Computed values

Task: estimate the r²SCAN+rVV10 result for Ba5BiP2 [No. 140].
Answer: E_form -1.21 eV/atom

Task: estimate the DFT-r2SCAN result for F6HgK2Pb [No. 99].
Answer: E_form -2.38 eV/atom

Task: estimate the r²SCAN+rVV10 result for GaSe4SnTl2 [No. 5].
Answer: E_form -0.50 eV/atom

Q: What does DFT-r2SCAN give for Sc2Sn3 [Fdd2]?
A: The E_form is -0.48 eV/atom.

Q: What does DFT-r2SCAN give for In2Ir2RhY3Zn [No. 38]?
A: The E_form is -0.78 eV/atom.

Q: What does DFT-r2SCAN give for calcium pyroantimonate (Ca2Sb2O7) [No. 74]?
A: The E_form is -2.36 eV/atom.

Task: estimate the DFT-r2SCAN result for Mn2O4Sr2Te [No. 62].
Answer: E_form -2.39 eV/atom

Task: estimate the DFT-r2SCAN result for Ag4PtSc5 [No. 123].
Answer: E_form -0.48 eV/atom

Task: estimate the DFT-r2SCAN result for Ce2N3Rh [No. 71].
Answer: E_form -1.31 eV/atom

Q: What does DFT-r2SCAN give for CsO8S2Tl [No. 148]?
A: The E_form is -1.52 eV/atom.

Task: estimate the DFT-r2SCAN result for Mg2N4ScTa [No. 10].
Answer: E_form -1.51 eV/atom

Task: estimate the DFT-r2SCAN result for Al4Pd3Sr2Zn [No. 115].
Answer: E_form -0.64 eV/atom

Task: estimate the DFT-r2SCAN result for FeGe2Sr [No. 11].
Answer: E_form -0.32 eV/atom

Q: What does DFT-r2SCAN give for Rh5B4 [P63/mmc]?
A: The E_form is -0.41 eV/atom.

Task: estimate the DFT-r2SCAN result for Ca2EuO6Ta [No. 7].
Answer: E_form -3.28 eV/atom

Q: What does r²SCAN+rVV10 give for NbOCl3 [P-421m]?
A: The E_form is -1.98 eV/atom.
As measured, NbOCl3 (P42/mnm) has a formation enthalpy of -1.826 eV/atom (298 K).

Q: What does r²SCAN+rVV10 give for Bi2MgNa2Zn [No. 72]?
A: The E_form is -0.39 eV/atom.

Task: estimate the DFT-r2SCAN result for Al3GaLa2Zn4 [No. 115].
Answer: E_form -0.49 eV/atom

Q: What does DFT-r2SCAN give for Ir3AuZn4 [I4/mmm]?
A: The E_form is -0.21 eV/atom.

Q: What does r²SCAN+rVV10 give for KSe3TiZn [No. 11]?
A: The E_form is -1.22 eV/atom.

Task: estimate the DFT-r2SCAN result for ScPtGe [P63mc].
Answer: E_form -1.11 eV/atom

Q: What does r²SCAN+rVV10 give for C14H28N2O8 [P-1]?
A: The E_form is -0.48 eV/atom.

Q: What does DFT-r2SCAN give for PaNpO6 [I4/mmm]?
A: The E_form is -3.08 eV/atom.

Task: estimate the DFT-r2SCAN result for LaRh9Sr2 [No. 166].
Answer: E_form -0.31 eV/atom